{"compound": "wurtzite GaP", "space_group": "P63mc", "system": "-1.5% biaxial strain in the (10-10) plane", "expt.": "unstrained GaP (F-43m): refractive index 3.2 (298 K); unstrained GaP (zincblende, F-43m): electronic permittivity 9.11 (300 K, derived from refractive index data)", "method": "r2SCAN+D3(BJ)-ATM", "lowest zone-centre optic mode frequency (negative when imaginary) [1/cm]": 76.70, "average ε∞": 9.084, "static refractive index n(0) averaged over directions": 3.014}
{"compound": "GaAl6Sb4As3", "space_group": "R3m, No. 160", "method": "SevenNet-0 (machine-learned potential)", "lowest zone-centre optic mode frequency (negative when imaginary) [1/cm]": 26.96}
{"compound": "Ta6NiPt3", "space_group": "Amm2, No. 38", "method": "DFT-PBEsol", "lowest zone-centre optic mode frequency (negative when imaginary) [1/cm]": 21.43}
{"compound": "Zn3GaAl", "space_group": "P6_3mc, No. 186", "method": "PET-OMat-S (machine-learned potential)", "lowest zone-centre optic mode frequency (negative when imaginary) [1/cm]": 15.53}
{"compound": "MoP", "space_group": "P-6m2", "system": "+3% biaxial strain in the (11-20) plane, other dimensions held", "method": "DFT (LDA)", "lowest zone-centre optic mode frequency (negative when imaginary) [1/cm]": 365.7}
{"compound": "Pb6SSe5", "space_group": "C2/m, No. 12", "system": "-0.5% biaxial strain in the (100) plane", "method": "DFT-PBEsol", "lowest zone-centre optic mode frequency (negative when imaginary) [1/cm]": 42.58}
{"compound": "Ti3Mg5", "space_group": "Pmmm", "system": "on the lattice of Ti3In5", "method": "hybrid DFT (HSE06)", "lowest zone-centre optic mode frequency (negative when imaginary) [1/cm]": 151.2}
{"compound": "Mg5SeTe4", "space_group": "I-4m2, No. 119", "method": "r2SCAN+D3(BJ)", "lowest zone-centre optic mode frequency (negative when imaginary) [1/cm]": 40.90, "average ε∞": 4.867, "static refractive index n(0) averaged over directions": 2.206, "birefringence (ne − no)": 0.004}